Computed values

formula, space group, method, V/N [Å3/atom]
PbHg₄Se₂Te₃, R3m, GAM, 38.9